DFT results

formula & space group & method & nearest neighbours (C–H) [Å] & nearest neighbours (C–O) [Å] & nearest neighbours (C–F) [Å] & nearest neighbours (C–C) [Å] & nearest neighbours (C–N) [Å] \\
\hline
C19H14FNO2 & P-1 & r2SCAN+rVV10 & 1.08 & 1.21 & 1.35 & 1.38 & 1.38 \\